Compound  Symmetry  Case  Method  Remark  Result
MoSeTe  R3m  two-dimensional structure, 4L  PBE+D3(BJ)  doubtful  work function φ 5.32 eV
FeCo$_3$  -  (001)-oriented film, ~8 Å slab cut parallel to the {111} planes of the cubic parent structure  vdW-DF-cx  -  average DOS within approximately ±0.2 eV of the Fermi level 1.104 states/eV per atom; spin polarization near E$_F$ -62.57 %; maximum local spin moment 2.710 μB
InBTeF4  F-43m  -  r2SCAN meta-GGA  -  average DOS within approximately ±0.4 eV of the Fermi level 0.090 states/eV per atom
AuCu  -  (110)-oriented film, t ≈ 10 Å, outermost Au atoms replaced with Ir  DFT (PBEsol)  -  calculated energy band gap 0.00 eV
Ni$_4$AuCuSn$_2$  R$\bar{3}$m  -  r2SCAN meta-GGA  -  formation enthalpy -0.07 eV atom⁻¹
TiSnS3Se  P3m1  neutral Sn interstitial, 24-atom cell  DFT-LDA  doubtful  net magnetic moment of the simulation cell (spin only) 0.441 μB; maximum local spin moment 0.087 μB
PdAl$_2$  Fm$\bar{3}$m  neutral aluminum vacancy ($\mathrm{V_{Al}}$), 48-atom supercell, Al-rich conditions  SevenNet-0 (machine-learned potential)  -  defect formation energy 1.95 eV
MgZr3Si4  Imm2  -  DFT (PBE)  -  average DOS within approximately ±0.4 eV of the Fermi level 0.377 states/eV per atom